Simulation summary

Y2ZnAl (Fm-3m), Mg substituting for Zn, 1 in 8 by r2SCAN meta-GGA => lattice constant a 7.203 Å, mean distance from the doped site to its 8 nearest neighbours 3.205 Å, change in volume per atom 0.911 %
ZnCd₇Se₅Te₃ (P3m1), P substituting for Se (site 3 of 5), 1 in 15 by r2SCAN meta-GGA => lattice constant a 4.379 Å, lattice constant c 29.08 Å, mean distance from the doped site to its 4 nearest neighbours 2.498 Å, change in volume per atom -0.696 %
antiperovskite Co₃MgC (Pm-3m), Pb substituting for Mg, 1 in 8 by r2SCAN meta-GGA => lattice constant a 3.788 Å, mean distance from the doped site to its 12 nearest neighbours 2.696 Å, change in volume per atom 2.694 %
Mg₂STe (P3m1) by r2SCAN meta-GGA => lattice constant a 4.286 Å, lattice constant c 6.975 Å, density 3.117 g/cm³, mean distance to the nearest neighbour 2.537 Å, mean distance from S to its 4 nearest neighbours 2.522 Å
Ba3Y4O9 (R3), K substituting for Y (site 2 of 4), 1 in 8 by DFT (PBEsol) => lattice constant a 6.101 Å, lattice constant c 25.48 Å, mean distance from the doped site to its 6 nearest neighbours 2.703 Å, change in volume per atom 2.842 %
TaSi₇C₈ (R3m) by r2SCAN meta-GGA => lattice constant a 3.111 Å, lattice constant c 61.95 Å
TaWMo2Se8 (Cm), Sb substituting for Mo (site 1 of 2), 1 in 4 by r²SCAN+D3(BJ) => lattice constant a 26.18 Å, lattice constant b 3.429 Å, lattice constant c 5.954 Å, mean distance from the doped site to its 6 nearest neighbours 2.684 Å, change in volume per atom 4.147 %
NiCaSi₃ (I4mm) by r2SCAN meta-GGA => lattice constant a 4.060 Å, lattice constant c 9.665 Å
FeSi-type AlPd by DFT (PBEsol) => lattice constant a 4.850 Å [measured: a = 4.867 Å (FeSi type (B20), high-temperature phase)]
BiCsSe₂ (R-3m), Sn substituting for Bi, 1 in 7 by HSE06 hybrid DFT => lattice constant a 4.323 Å, lattice constant c 25.11 Å, mean distance from the doped site to its 6 nearest neighbours 2.900 Å, change in volume per atom -0.680 %
Ir₄YSr (F-43m), Lu substituting for Y, 1 in 4 by r2SCAN meta-GGA => lattice constant a 7.604 Å, mean distance from the doped site to its 16 nearest neighbours 3.170 Å, change in volume per atom -0.348 %
Ga₂Ba₃Si₂ (C2/m), In substituting for Si, 1 in 10 by r2SCAN meta-GGA => lattice constant a 6.665 Å, lattice constant b 19.93 Å, lattice constant c 4.306 Å, mean distance from the doped site to its 2 nearest neighbours 2.709 Å, change in volume per atom 1.933 %
OsZnF₆ (R-3), Ta substituting for Os, 1 in 4 by r2SCAN meta-GGA => lattice constant a 5.040 Å, lattice constant c 13.95 Å, mean distance from the doped site to its 6 nearest neighbours 1.904 Å, change in volume per atom 1.663 %
Pd₃Hf (Pm-3m), Ti substituting for Hf, 1 in 8 by r2SCAN meta-GGA => lattice constant a 3.971 Å, mean distance from the doped site to its 12 nearest neighbours 2.793 Å, change in volume per atom -0.760 %
Ta2Ge (Pnma) by r2SCAN meta-GGA => lattice constant a 6.803 Å, lattice constant b 3.523 Å, lattice constant c 8.443 Å, density 14.26 g/cm³, mean distance to the nearest neighbour 2.612 Å, shortest distance between two atoms 2.580 Å
BaSi₂ (R-3m), Ge substituting for Si (site 2 of 2), 1 in 16 by r2SCAN meta-GGA => lattice constant a 4.034 Å, lattice constant c 34.01 Å, mean distance from the doped site to its 3 nearest neighbours 2.486 Å, change in volume per atom 0.583 %